DFT results

1. indium aluminum nitride (In3Al5N8) in Cm: GGA-PBEsol mean distance from the N site to its 4 nearest neighbours 1.999 Å
2. MnP-type iron arsenide in Pnma, +2.4% (010) biaxial strain, out-of-plane dimension fixed: WC magnetic moment 0.0 μB/atom